Formula, Space group, Theory, Result
CsAlI4, P21/c, the Bethe-Salpeter equation (on r2SCAN's bands), S1 exciton binding energy (BSE) 1.380 eV; E(first bright exciton) − E(S1) 400 meV; energy difference ΔE between the first non-dark singlet state and the lowest singlet state 48 meV; singlet–triplet energy gap ΔEST 261.2 meV
LiBe(CO3)F, Cc, HSE06 hybrid DFT, calculated electronic band gap 8.06 eV
RbLi3Br4, Cmc21, r2SCAN+rVV10, ρ_calc 3.10 g/cc; E_hull (compound itself excluded from the hull) 57 meV atom⁻¹; E_coh per atom 3.20 eV atom⁻¹
Li3Rh4Ga, Im-3m, r2SCAN meta-GGA, ρ_calc 8.35 g/cc; E_hull (compound itself excluded from the hull) 133 meV atom⁻¹; E_coh per atom 3.90 eV atom⁻¹; density of states at the Fermi level 0.92 per eV per atom